DFT results

When a Ta<sub>i</sub> center in 4H-CSi (4H polytype, charge +2, spin 1/2, about Cs symmetry, nucleus: C with 4 Si at 1.84 to 1.89 Å, 3.96 Å from the atom with the most spin, mean of 2 alike) is calculated with PBEsol on HSE06 geometries, the isotropic HFCC for ¹³C is 19.1 MHz, the b(¹³C) (where A∥ = a + 2b) is 1.39 MHz and the spin density integrated over the atom's Voronoi cell is 0.014 electrons.
When Na on Ti's site in amorphous Ru50Ti50 (mean over sites) is calculated with DFT (r2SCAN) (remark: not checked against measurements; a learned potential made the glass; some hops don't start from their lowest state; only 1 site gave a value; sites were chosen for an easy hop of the host's atom), the E<sub>b</sub>(solute–V_Ti), neighbouring pair, positive for attraction is 0.02 eV.
When a parallel bilayer of CdI2 sliding from AbC AbC to AbC BcA stacking (sites lettered from the bottom, anions in capitals) is calculated with DFT (LDA) (remark: not checked against measurements), the lattice constant (fixed at the monolayer value) is 4.147 Å, the interlayer sliding barrier out of the AbC AbC stacking is 19.90 meV per unit cell, the ΔE<sub>b</sub>/A for sliding out of AbC AbC stacking is 1.336 meV Å⁻², the interlayer sliding barrier out of the AbC BcA stacking is 13.59 meV per unit cell and the τ<sub>max</sub> for interlayer sliding out of AbC AbC stacking is 262 MPa.
When the ligand exchange reaction [Hg(H<sub>2</sub>O)<sub>6</sub>]²⁺ + C<sub>6</sub>H<sub>5</sub>N<sub>3</sub> → [Hg(C<sub>6</sub>H<sub>5</sub>N<sub>3</sub>)(H<sub>2</sub>O)<sub>5</sub>]²⁺ + H<sub>2</sub>O in water (ligand, in any protonation state: benzotriazole) is calculated with PBE0-D3(BJ)/SMD//B3LYP-D4 with 12 explicit outer waters (remark: the same calculation in ωB97M-V/SMD missed its lab check; the method's mean absolute error on like measurements is 3.3 log units), the binding constant expressed as log10 K at 25 °C is 4.8.
We ran r²SCAN+rVV10//rev-vdW-DF2 on the sublimation 1/3 Cu3(C4H2F3N2)3(s) → CuC4F3H2N2(g) (C4H2F3N2 has SMILES FC(F)(F)c1cc[n-]n1) (molecular crystal, space group P21/c, 8 formula units per primitive cell) (remark: the same calculation in rev-vdW-DF2 missed its lab check on differences between like compounds) and found that its magnitude of the static lattice energy (vibrations neglected) is 351.7 kJ mol⁻¹ and its sublimation enthalpy at 298 K, estimated as the static lattice energy magnitude minus 2RT is 346.8 kJ mol⁻¹.
We ran rev-vdW-DF2 on CH<sub>3</sub>CH<sub>2</sub>I(ads) → CH<sub>3</sub>CHI(ads) + H(ads) on Ru(0001) with 1.3 nm⁻² of preadsorbed 1,5-cyclooctadiene (1.59 nm² cell, cod: 1,5-cyclooctadiene) (remark: this method missed its lab check on clean surfaces' barriers; a lower path, on which other bonds change too, may exist; a reactant or product has no intact minimum; the clean surface's cell may differ in width; the clean surface's value is doubtful; further bonds break past the saddle) and found that its change in transition-state energy from the clean surface, with both energies relative to the gas is 0.90 eV.
We ran PBE0-D3(BJ)/SMD//B3LYP-D4 on the aqueous cleavage of the Ti-N bond of TiF3-NH2 (a cluster model of the oxidised surface of a nitride of Ti) by H3PO4 (3 further explicit waters, etchant at 1 mol/L, a path on which the metal first binds the new group) (remark: this method missed its lab check; the change with temperature is unreliable; the metal has fewer neighbors than in many solids, so may react far more easily than its film; the metal may hold too few waters; ωB97M-V's barriers on metals are below measured ones) and found that its log10 of the per-bond transition state theory rate in s⁻¹ at 80 °C in 1 M etchant is 6.0 and its log10 of the per-bond transition state theory rate in s⁻¹ at 160 °C in 1 M etchant is 7.2.
When Pt on Si's site near the interface of pseudomorphic Si0.75Ge0.25 on Si(001) (2.1 Å into the Si0.75Ge0.25 from interface 1, at a site bonded to 4 Si, Fermi level at the VBM of Si0.75Ge0.25, against fcc Pt and Si) is calculated with HISS (remark: one site in one model; a hybrid's energy for a metal is a doubtful reference; not checked against measurements), the defect formation energy in charge state +2 is 0.59 eV, the defect formation energy in charge state +1 is 0.40 eV, the defect formation energy in charge state 0 is 0.47 eV, the defect formation energy in charge state -1 is 1.26 eV and the defect formation energy in charge state -2 is 2.44 eV.
We ran PBEsol ΔSCF on HSE06 geometries on an O atom (bonded to 1 H at 0.99 Å and 2 Si at 1.79 to 1.80 Å; bonded to the added H; at the Si/SiO2 interface at the channel's upper face) at interstitial H (charge +1; 1.0 Å into the amorphous SiO2 from the Si/SiO2 interface at the channel's upper face) in a stack of ZrO<sub>2</sub>-on-SiO<sub>2</sub> dielectric stack on the (001) surface of silicon (remark: atoms' shifts narrowly missed their lab check; one small model of the interface) and found that its O 1s XPS peak shift on the binding-energy scale, measured from the mean position inside the defect-free amorphous SiO<sub>2</sub> covering the top of the channel is 1.59 eV, its initial-state part of the O 1s shift relative to the mean line inside the amorphous SiO<sub>2</sub> on the channel's upper face without the defect is 2.37 eV and its O 1s shift, final-state (screening) part, relative to the mean line inside the defect-free amorphous SiO<sub>2</sub> on the upper face of the channel is -0.78 eV.
When a Pt<sub>Ga</sub> center in AsGa (charge -2, spin 1/2, about Cs symmetry, nucleus: Ga with 4 As at 2.43 to 2.47 Å, 3.84 Å from the atom with the most spin, mean of 2 alike) is calculated with r²SCAN on HSE06 geometries, the spin density integrated over the atom's Voronoi cell is 0.026 electrons.
We ran HSE06-D3(BJ)//r²SCAN+rVV10 on a neutral Mg atom on In's site in InAs(110) surface without adsorbates (1.57 nm² cell) (remark: r2SCAN+rVV10 missed its lab check; its electronic state is in doubt) and found that its energy change on moving the atom from the sixth layer to the top layer is -0.16 eV, its E<sub>seg</sub>(6→2), negative = favourable is 0.04 eV, its E<sub>seg</sub> (layer 6 → layer 3), negative if favorable is 0.00 eV and its ΔE(6→4), negative when favorable is -0.01 eV.
We ran r²SCAN+rVV10 on the clean Pd(100) surface after uptake of 6.6 Cl atoms/nm² (1.21 nm² cell) (remark: from a provisional projection; its electronic state is in doubt; r2SCAN+rVV10's magnetism here may be an artefact) and found that its mean Cl-Pd ICOHP for added Cl bonded to 4 Pd is -1.18 eV and its avg. Cl-Pd bond order from ICOBI, added Cl on 4 Pd is 0.18.